DFT results

Q: What does r2SCAN+rVV10 give for ZrO₂ + 12.5 at.% Sb (cation basis), orthorhombic Pbca, antipolar, with 3.12% of O sites empty to balance the dopant charge (stress-free, one quasi-random Zr28Sb4O62 cell)?
A: The effective coordination number of antimony is 4.7, the mean bond length around Sb is 2.154 angstrom, the effective coordination number of zirconium is 6.6, the mean bond length around Zr is 2.145 angstrom, the effective coordination number of oxygen is 3.3 and the mean bond length around O is 2.146 angstrom.

Task: estimate the r2SCAN+rVV10 result for Hf₀.₅Zr₀.₅O₂ + 18.8 at.% Sb (cation basis), orthorhombic Pbca, antipolar, with 4.69% of O sites empty to balance the dopant charge (stress-free, one quasi-random Hf13Zr13Sb6O61 cell) (remark: the antipolar phase is strongly distorted).
Answer: effective coordination number of antimony 4.5, mean bond length around Sb 2.130 angstrom, effective coordination number of hafnium 6.6, mean bond length around Hf 2.132 angstrom, effective coordination number of zirconium 6.5 and mean bond length around Zr 2.144 angstrom

Q: What does r2SCAN+rVV10 give for t-ZrO₂:Sb (P42/nmc) with 6.25% Sb on the cation sublattice and 1.56% charge-compensating V_O on the O sublattice (stress-free, one quasi-random Zr30Sb2O63 cell)?
A: The effective coordination number of antimony is 4.1, the mean bond length around Sb is 2.098 angstrom, the effective coordination number of zirconium is 6.5, the mean bond length around Zr is 2.147 angstrom, the effective coordination number of oxygen is 3.3 and the mean bond length around O is 2.147 angstrom.

Q: What does r2SCAN+rVV10 give for TiO₂ in the rutile structure with Ti partially replaced by Y and Sb (1 and 1, respectively, in 8 formula units) (lowest arrangement found, stress-free, space group C2/m) (remark: not checked against measurements)?
A: The Sb effective coordination number is 5.9, the Δr_max(Sb) from the ideal site is 0.00 angstrom, the mean bond distance around Y is 2.197 angstrom, the shortest Y bond length is 2.160 angstrom, the Y effective coordination number is 6 and the Δr_max(Y) from the ideal site is 0.00 angstrom.